## Fe7Co (Pmmm)
hybrid DFT (HSE06) results
calculated bandgap: 0.00 eV

## Fe4CoPd2Ni (I4/mmm)
hybrid DFT (HSE06) results
mean density of states in a window of roughly ±0.2 eV centred on EF: 0.349 states/eV per atom
spin polarization near EF: -46.50 %
maximum local spin moment: 3.270 μ_B

## MnNiAl2 (P4/mmm)
HSE12 results
remark: doubtful
volume per atom: 13.8 Å³ per atom

## SrInAlF6 (P312), lattice fixed to that of CaInAlF6
rMS-RPBEl results
calculated bandgap: 4.68 eV

## MnB2 (P6/mmm), under uniaxial strain of +2.4% in the [0001] direction, other dimensions fixed
DFT (PBEsol) results
mean nearest-neighbor separation: 1.906 Å
minimum first-shell distance around Mn: 2.269 Å
maximum first-shell Mn–neighbour separation r_max: 2.269 Å

## Ni3CdAl2 (P4/mmm)
DFT (PBEsol) results
mean density of states in a window of roughly ±0.2 eV centred on EF: 0.474 states/eV per atom

## C6H5BrN2 (P-1)
DFT (LDA) results
remark: doubtful
electron effective mass m*: 5.82 mₑ

## Al4InP2Sb3 (Imm2)
WC results
hole eff. mass (directional harmonic avg.): 0.194 mₑ